Simulation summary

* cubic Mo (Im-3m, #229), Mo-site Ir at an edge dislocation with b ∥ ⟨100⟩, ⟨100⟩(011) slip system, dislocation line along ⟨011⟩, one defect every 8.9 Å along the dislocation: PBEsol distance from Ir to its nearest atom (at the core) 2.55 Å, Löwdin charge of Ir (at the core) 0.24 e, distance of its best site from the core's centre 1.7 Å, excess Voronoi volume of its best site in the clean core -6.2 %